{"compound": "F_O defect in a-Ga-Zn-O (Ga/Zn = 1/1)", "system": "for E_F at the conduction band minimum and ½F2 and ½O2 reservoirs, at the oxygen site formerly bound to gallium at 1.86 and 1.87 Å and zinc at 1.93 Å", "method": "HSE06 (relaxed in HSE06)", "remark": "a learned potential made the glass; not checked against measurements; one site in one model", "energy of formation for charge state +1 [eV]": -0.53}